First-principles data

[r²SCAN] NpI₃, 2D sheet: ionization energy = 5.04 eV